| Compound | Space group | Case | Functional | Result |
|---|---|---|---|---|
| Mg8Sn2Bi | C2/m | - | r2SCAN | states at the Fermi level per eV per atom of its element (Sn 5s) 0.030; states at the Fermi level per eV per atom of its element (Sn 5p) 0.27; states at the Fermi level per eV per atom of its element (Bi 6s) 0.020; states at the Fermi level per eV per atom of its element (Bi 6p) 0.24 |
| CeZnGa | #194 | - | r2SCAN | mean Bader charge (Ce) 1.36 e; mean Bader charge (Zn) -0.45 e; mean Bader charge (Ga) -0.92 e |
| GdPtSbO6 | P312 | - | HSE06 | computed least direct gap 4.22 eV; computed band gap with spin-orbit coupling 4.07 eV |
| Pd3As2S8 | P-3m1 | - | r²SCAN + spin-orbit coupling | valence spin splitting 0.00 meV; valence spin splitting coefficient α 0.00 eV Å; conduction spin splitting 0.00 meV; conduction spin splitting coefficient α 0.00 eV Å |
| Cs₂Rb₅Au₃O₂ | #139 | - | r2SCAN | nearest neighbours (Cs–O) 2.71 Å; nearest neighbours (Rb–O) 2.77 Å; nearest neighbours (Rb–Au) 3.64 Å |
| ZnInCl₃ | #1 | - | r²SCAN+rVV10 | nearest neighbours (Zn–Cl) 2.21 Å; nearest neighbours (In–Cl) 2.98 Å |
| LiMnP₂O₇ | #5 | - | r²SCAN + spin-orbit coupling | magnetic anisotropy constant 0.99 MJ/m³; magnetic anisotropy energy 0.72 meV per magnetic atom |
| Eu₂AmMoO₆ | #2 | - | r²SCAN+U | mean Bader basin volume (Eu) 17.4 Å³; mean Bader basin volume (Am) 16.7 Å³; mean Bader basin volume (Mo) 10.6 Å³; mean Bader basin volume (O) 13.4 Å³ |
| NdYbSe₃ | #63 | - | r²SCAN+rVV10 | nearest neighbours (Yb–Se) 2.73 Å; nearest neighbours (Nd–Se) 2.92 Å |
| MnAuSe4 | P2/m | - | r2SCAN | elastic constant (C11) 53.0 GPa; elastic constant (C12) 21.8 GPa; elastic constant (C13) 16.1 GPa; elastic constant (C22) 117 GPa; elastic constant (C23) 26.9 GPa; elastic constant (C33) 50.8 GPa |
| ScRh₂Sb | #139 | - | r2SCAN | elastic constant (C11) 229 GPa; elastic constant (C12) 139 GPa; elastic constant (C13) 143 GPa; elastic constant (C33) 235 GPa; elastic constant (C44) 65.3 GPa; elastic constant (C66) 127 GPa |
| BaSrPdO₃ | #12 | - | r²SCAN + spin-orbit coupling | r2SCAN gap with the coupling 0.56 eV |
| K₂CrCl₅·H₂O | #62 | - | HSE06 | sizes of the largest moments within atomic spheres (Cr) 2.53 μB |
| Ba₅Bi₂OS | #123 | - | r²SCAN+rVV10 | electrons per atom (filled shells, O 2p) 5.3; band centre from the valence band top (filled shells, O 2p) -2.95 eV; electrons per atom (filled shells, S 3p) 5.4; band centre from the valence band top (filled shells, S 3p) -2.49 eV |
| InTiTe2 | P-3m1 | - | r²SCAN+rVV10 | shear modulus 19.1 GPa; Young's modulus 49.4 GPa; Poisson ratio 0.29; density 6.24 g/cm³; hydrostatic bulk modulus 39.5 GPa; universal anisotropy index 0.50 |
| Na3Mn3FeS8 | R-3m | - | HSE06 | computed gap of one spin 2.34 eV |
| La5IrSb2 | Pnma | 121Sb Mössbauer spectrum | r²SCAN+rVV10 | isomer shift against InSb (Sb) 1.44 mm/s; quadrupole coupling (Sb) 2.31 mm/s; field gradient Vzz (Sb) -5.28 ×10²¹ V/m²; field gradient's asymmetry (Sb) 0.11 |
| K₆Na₁₄ZnTl₁₈ | #200 | - | r2SCAN | bulk over shear modulus 1.34; longitudinal sound speed 2.51 km/s; transverse sound speed 1.54 km/s; mean sound speed 1.70 km/s; Debye temperature 162 K; minimum lattice thermal conductivity 0.32 W/(m K) |
| Ba3Bi2FeO9 | P-3m1 | - | r²SCAN+U | mean Bader basin volume (Ba) 22.7 Å³; mean Bader basin volume (Bi) 13.0 Å³; mean Bader basin volume (Fe) 7.5 Å³; mean Bader basin volume (O) 13.6 Å³ |
| BaAuAs2 | Cmcm | - | r²SCAN+rVV10 | nearest neighbours (As–As) 2.61 Å; nearest neighbours (Au–As) 2.64 Å; nearest neighbours (Ba–As) 3.36 Å |
| Y₃Mg₂Au₃Sn | #38 | - | r2SCAN | states at the Fermi level per eV per atom of its element (Y 4d) 0.78; states at the Fermi level per eV per atom of its element (Au 5d) 0.051; states at the Fermi level per eV per atom of its element (Sn 5s) 0.021; states at the Fermi level per eV per atom of its element (Sn 5p) 0.36 |
| Mg2Pt4In3 | Cmce | - | r2SCAN | interband ε2 (3 eV) 9.2; interband ε2 (5 eV) 5.9 |
| Co₂AlSi | #123 | - | r2SCAN | plasma frequency 5.48 eV; rms Fermi velocity 7.15 ×10⁵ m/s; resistivity times mean free path 12.0 ×10⁻¹⁶ Ω m²; lowest plasma frequency 5.42 eV; highest plasma frequency 5.59 eV; resistivity times mean free path along best axis 11.9 ×10⁻¹⁶ Ω m² |
| WRu₂P | #123 | - | r2SCAN | interband ε2 (3 eV) 23; interband ε2 (5 eV) 15 |